r²SCAN+U run on copper(II) aluminate (CuAl2O4) (space group I-4) (remark: the magnetic order is undecided) finished: total magnetic moment per atom = 0.1 Bohr magnetons per atom
r²SCAN+rVV10 run on AgZnBSe3 (space group C2221) finished: total magnetic moment per atom = 0.0 Bohr magnetons per atom